PBEsol gives a Sn_{As} center in KHgAs in No. 194 (5.56% Sn) a length of lattice vector a of 4.534 Å, a c of 10.03 Å, a doped-site bond distance d_avg, averaged over the 3 nearest neighbours of 2.698 Å and a lattice volume change on a per-atom basis of 1.264 %.

r²SCAN predicts that a N_{O} center in wurtzite MgO (2.78% N) has a length of lattice vector a of 3.302 Å, a c of 5.009 Å, a doped-site bond distance d_avg, averaged over the 4 nearest neighbours of 2.048 Å and a lattice volume change on a per-atom basis of 0.305 %.

PBE+D3(BJ) predicts that Hf2ZrS6 in No. 148 has a length of lattice vector a of 6.252 Å, a c of 17.23 Å, a D_calc of 5.471 g/cm^3, an average distance from each atom to its closest neighbor of 2.538 Å and an average layer-to-layer distance of 5.742 Å.

PBE predicts that Nb substituting for Ti (site 2 of 2) in WTi4C5 in R-3m (25% Nb) has a length of lattice vector a of 3.088 Å, a c of 37.93 Å, a doped-site bond distance d_avg, averaged over the 6 nearest neighbours of 2.216 Å and a lattice volume change on a per-atom basis of 2.109 %.